Simulation summary

According to vdW-DF3-opt2, SnGeO4 (Cmmm) has an atomic volume of 10.9 Å³/atom.